crystal  system  theory  remark  result
zincite (zinc oxide)  Pb_Zn defect, charge +1, spin 1/2, about C3v symmetry, nucleus: Zn with 4 O at 1.95 to 2.00 Å, 3.32 Å from the atom with the most spin, mean of 3 alike  hybrid DFT (HSE06)  the isotropic part lacks core polarization  principal ⁶⁷Zn hyperfine value (smallest in size) -1.64 MHz; principal ⁶⁷Zn hyperfine value (middle in size) -2.28 MHz; principal ⁶⁷Zn hyperfine value (largest in size) -2.39 MHz
cleavage of CNH2* into CNH* and H* on Al/Cu-terminated η2-CuAl(001) (setting with b shortest and a longest)  -  optB88-vdW//rev-vdW-DF2  the same calculation in rev-vdW-DF2 missed its lab check  activation barrier from the adsorbed reactant 1.27 eV